Computed values

When a random atom in non-crystalline InGaZnO₄ (in the absence of defects) is calculated with LAK ΔSCF on r2SCAN geometries (remark: not checked against measurements; a learned potential made the glass), the avg. ΔBE(Zn 2p) (5 sites bonded to 5 O, vs. mean Zn BE of the defect-free film) is -0.06 eV.